PBEsol gives a free-standing 2D crystal of Ge1 Se1 (uniaxial Δa/a0 = +0.8%, with a the shortest lattice vector) an E_vac − E_VBM of 4.34 eV.
LDA predicts that a free-standing 2D crystal of Bi1 Ge1 Sb1 Te4 has an E_vac − E_VBM of 5.33 eV.
r2SCAN predicts that a free-standing 2D crystal of Mo1 Se1 Te1 (remark: doubtful) has an E_vac − E_VBM of 5.70 eV.
PBE predicts that a free-standing 2D crystal of Mo1 S5 Se1 W2 (ε = +1% along the shortest lattice translation, zero transverse strain) (remark: doubtful) has an E_vac − E_VBM of 5.81 eV.
HSEsol gives a free-standing 2D crystal of Hf1 Se6 Ti2 (ΔL/L0 = +2.4% along the in-plane direction orthogonal to a shortest lattice vector, other dimensions clamped) (remark: doubtful: the step to a band edge, which was taken from another method's bands, may not hold here) an E_vac − E_VBM of 5.45 eV.
rVV10 gives a free-standing 2D crystal of Mo1 Se2 an E_vac − E_VBM of 5.45 eV.
LDA predicts that a free-standing 2D crystal of Pt1 Se4 Sn1 (both in-plane lattice constants changed by -1%) has an E_vac − E_VBM of 5.56 eV.
PBEsol gives a free-standing 2D crystal of Pt1 S4 Sn1 (uniaxial Δa/a0 = +1%, with a the shortest lattice vector) an E_vac − E_VBM of 6.11 eV.
PBE+U predicts that a free-standing 2D crystal of Cl4 Hg1 Ni1 has an E_vac − E_VBM of 7.48 eV.
revTPSS gives a free-standing 2D crystal of Li1 Sb1 Se2 (both in-plane lattice constants changed by +2%) an E_vac − E_VBM of 4.85 eV.
HSE06@PBE predicts that a free-standing 2D crystal of Bi2 Ge1 Se2 Te2 (remark: doubtful) has an E_vac − E_VBM of 4.99 eV.
r2SCAN predicts that a free-standing 2D crystal of Bi1 Sc3 Se3 Te3 (remark: doubtful) has an E_vac − E_VBM of 6.29 eV.
PBEsol gives a sheet of HfSTe (+1.5% biaxial strain in its plane) (remark: doubtful) an E_vac − E_VBM of 5.45 eV.
vdW-DF-cx predicts that a sheet of ScSbSeTe2 (remark: doubtful) has an E_vac − E_VBM of 5.91 eV.
PBE gives a free-standing 2D crystal of Ge1 S1 (both in-plane lattice constants changed by +1.2%) an E_vac − E_VBM of 5.16 eV.
PBEsol gives a free-standing 2D crystal of Cr1 P1 S4 (both in-plane lattice constants changed by +0.5%) an E_vac − E_VBM of 5.68 eV.